Task: estimate the r2SCAN molecular dynamics result for one impact of a neutral 6.8 eV Xe atom on bare Pt(111) surface (incident at 30° from the normal, on a line that passes 0.61 Å from Pt at the top and 0.42 Å from Pt 2.3 Å below the top, slab at 0 K, depths below the host's highest atom, negative above it) (remark: one trajectory, not a mean).
Answer: slab kinetic energy at 1.3 fs 0.00 eV, slab kinetic energy at 24 fs 0.00 eV, slab kinetic energy at 44.4 fs 0.00 eV, slab kinetic energy at 65 fs 0.00 eV, slab kinetic energy at 86.6 fs 0.06 eV and slab kinetic energy at 113.2 fs 1.10 eV

Task: estimate the r2SCAN molecular dynamics result for one impact of a neutral 25 eV Ne atom on GaN(0001), with three Cl for every four top Ga atoms (normal incidence, impact parameters 1.42 Å to Cl (1.8 Å above the surface) and 0.16 Å to Ga (0.1 Å below), slab at 0 K, depth measured from the topmost host atom, positive inward) (remark: one trajectory, not a mean).
Answer: slab kinetic energy at 145.8 fs 6.41 eV and slab kinetic energy at 270.8 fs 6.30 eV

Task: estimate the r2SCAN molecular dynamics result for one impact of a neutral 15 eV He atom on bare W(100) surface (perpendicular impact on a slab at 0 K, lateral offsets of 1.87 Å from an uppermost W and 0.60 Å from W lying 1.5 Å below the top, depth positive below the highest host atom) (remark: one trajectory, not a mean).
Answer: slab kinetic energy at 15.4 fs 0.18 eV, slab kinetic energy at 18 fs 0.57 eV, slab kinetic energy at 24.5 fs 0.79 eV, slab kinetic energy at 30.6 fs 0.86 eV, slab kinetic energy at 38.5 fs 0.70 eV and slab kinetic energy at 43.5 fs 0.56 eV

Q: What does r2SCAN molecular dynamics give for one impact of a neutral 15 eV Ar atom on bare Cu(111) surface (normally incident, aimed 0.71 Å from one top-layer Cu atom and 1.90 Å from another, substrate temperature 0 K, depths relative to the highest substrate atom, negative above it) (remark: one trajectory, not a mean)?
A: The slab kinetic energy at 53 fs is 6.56 eV, the slab kinetic energy at 70.6 fs is 6.69 eV, the slab kinetic energy at 86.8 fs is 4.43 eV, the slab kinetic energy at 102.3 fs is 4.72 eV, the slab kinetic energy at 117.5 fs is 3.80 eV and the slab kinetic energy at 132.7 fs is 3.50 eV.